Calculated properties

At the r2SCAN with HSE06 band edges level, a silicon-on-oxygen substitution (SiO) in t-ZrO₂ (remark: the host's gap may be too narrow; the carriers probably lie mostly on the host's atoms) shows a (3-/4-) level relative to the valence band maximum of 5.21 eV and a (3-/4-) level's depth below the conduction band minimum of 0.50 eV.
At the r2SCAN meta-GGA level, chlorine on Al sites in the RuAl(110) / Ti-terminated TiN(111) coincidence interface (substituting for Al 0.5 Å from the interface plane, one solute atom per 1.64 nm², matched at 13:21 surface cells, rotated by 11.3°, TiN strained by 1.7% and -1.2%) (remark: not checked against measurements; an idealized interface, with no sites tried inside the TiN) shows an energy change on moving the solute from a substitutional site in bulk RuAl to the segregation site of -0.88 eV.
At the r2SCAN meta-GGA level, a free-standing 0.64 nm thick (001) film of TiSi₂ (Fddd, No. 70) (a < b < c, 3 atomic layers thick) (remark: this method missed its lab check on elements' work functions) shows a workfunction ϕ of 3.78 eV.
At the DFT-LDA level, a parallel bilayer of GaSe-type AlTe on InSe sliding from AbbA BccB to AbbA CaaC stacking (stacking sequence read from the bottom up, capital letters denote anions, lattice-matched by strain) (remark: not checked against measurements) shows a peak interlayer shear stress (out of AbbA BccB stacking) of 330 MPa.
According to B2GP-PLYP-D3(BJ)//ωB97X-D3(BJ), gaseous ZrClBr⁻ (doublet, anion of: bromochlorozirconium) (remark: a ground state's spin is unsure) has a ΔE_elec (quartet − doublet) of 0.31 eV.
According to r2SCAN meta-GGA, Cu3Al (Pmmn) (with the a axis shorter than b) (remark: not checked against measurements) has an Al s-orbital share of the PDOS at E_F of 7 %, a percentage Al p character of the projected density of states at the Fermi level of 34 %, a Cu s-orbital share of the PDOS at E_F of 15 %, a percentage Cu p character of the projected density of states at the Fermi level of 14 % and a Cu-d fraction of the projected DOS at the Fermi energy of 29 %.
At the r2SCAN ΔSCF on r2SCAN+rVV10 geometries level, a Si atom (bonded to N and 3 C; one of 2 alike) of intact adsorbed SiMe3(NHSiMe3) on clean RuAl(110) slab (1.00 nm⁻² coverage) (remark: not checked against measurements; at best metastable, as a reacted form is lower; the hole is probably overscreened in this small cell) shows a core-level Si 2p3/2 binding-energy shift (relative to Si bonded to N and 3 C in gaseous SiMe3(NHSiMe3), after adding the adsorbate-free surface's work function) of -0.41 eV and a final-state (screening) part of the Si 2p3/2 shift (relative to Si bonded to N and 3 C in gaseous SiMe3(NHSiMe3), after adding the adsorbate-free surface's work function) of -1.50 eV.
At the scalar-relativistic MP2 level, an isolated pair of neutral He and Mo atoms (lowest electronic state found, relative to the separate atoms) (remark: not checked against measurements) shows an interaction energy ΔE_int at 0.3 Å of 763.2 eV, an interaction energy ΔE_int at 0.35 Å of 544.8 eV, an interaction energy ΔE_int at 0.4 Å of 393.9 eV, an interaction energy ΔE_int at 0.45 Å of 287.7 eV, an interaction energy ΔE_int at 0.5 Å of 212.8 eV and an interaction energy ΔE_int at 0.6 Å of 121.5 eV.
According to TASK, O vacancy in the vicinity of the a-SiO₂/a-Al₂O₃ interface (within a-Al₂O₃, 2.6 Å beyond interface 1, first shell of 3 Al) (remark: one site in one model; the same calculation in HSE06 missed its lab check) has an effective correlation energy U_eff at charge state 0 of 1.95 eV.
According to HSE06 hybrid DFT, a bismuth-on-lanthanum substitution (BiLa) in cubic La₂O₃ (Ia3̄, No. 206) (at the 8a Wyckoff position with 6 O nearest neighbours, average distance 2.45 Å) (remark: spin-orbit coupling matters here, and is left out; r2SCAN misplaces the host's 4f levels; the host's gap may be too narrow) has a (2+/0) level relative to the valence band maximum of 1.61 eV, a (2+/0) level's depth below the conduction band minimum of 3.33 eV, a (0/2-) level relative to the valence band maximum of 3.87 eV and a (0/2-) level's depth below the conduction band minimum of 1.08 eV.
At the r2SCAN+rVV10 level, the removal of one surface atom as SnCl4(g) on hydroxylated rutile SnO2(110), with 4.7 terminal OH and 4.7 bridging OH per nm², after adsorbing 6.2 HCl per nm² (1.29 nm² cell) (remark: not checked against measurements; an upper bound; sensitive to the slab's thickness) shows a lowest removal energy found among the sites, with any ligands supplied by the surface of 5.65 eV.
At the r2SCAN+rVV10 level, wurtzite AlN containing 83.3 at.% gallium relative to total cations (fully relaxed, single Ga₄₀Al₈N₄₈ SQS) (remark: this method missed its lab check) shows an ordinary component of the high-frequency dielectric tensor, E ⊥ c of 5.15 and an ε_∞ parallel to c of 5.31.